Computed values

compound; space group; case; functional; result
hexagonal Gd2O3; -; under biaxial strain of -3.6% in the (10-10) plane; DFT-HSE06; net spin moment 2.80 μB per atom
Sr2Cu2SiGe; P-6m2; -; mBEEF; density of states N(E) averaged over approximately EF ± 0.2 eV 0.573 states/eV per atom
K2SrTa2O7; I4/mmm, #139; at a pressure of 3 GPa; AK13; "average high-frequency dielectric constant 3.712; long-wavelength refractive index n∞ averaged over polarisation directions 1.927; signed birefringence (nε − nω) -0.117"
YPdMgGe2; I-4m2, #119; -; DFT-HSE06; "density of states N(E) averaged over approximately EF ± 0.2 eV 0.180 states/eV per atom; Voigt–Reuss–Hill shear modulus 54.95 GPa; VRH-averaged elastic modulus E 138.3 GPa; elastic constant C11 152.3 GPa; elastic constant C12 63.00 GPa; elastic constant C13 64.08 GPa"
Ni3InSn2; P6/mmm; +1.5% biaxial strain in the (0001) plane; WC; density of states N(E) averaged over approximately EF ± 0.2 eV 0.375 states/eV per atom
ZnP2; Pna21, #33; -; DFT-r2SCAN; electron effective mass 0.49 m_0
HfZrCo4; F-43m, #216; -; DFT-HSE06; bulk modulus K 204 GPa
MgHgZn2TeSe3; Cm; -; DFT-HSE06; electron effective mass 0.13 m_0